Calculated properties

Calculations on vanadium (V, which isn't a vacancy) on Hf's site in monoclinic HfO2 (space group P21/c) (charge +2, spin 1/2, about C1 symmetry, nucleus: O with 3 Hf at 2.14 to 2.20 Å and 1 O at 2.44 Å, with the most spin) with DD-PBE0 on HSE06 geometries (remark: a lower, rearranged state exists) yield an isotropic part of the ¹⁷O hyperfine tensor of -46.1 MHz, a ¹⁷O anisotropic HFCC A_aniso (A∥ = A_iso + 2A_aniso) of -115 MHz, a ¹⁷O NQCC of -12.0 MHz and a Voronoi spin population of the atom of 0.735 electrons.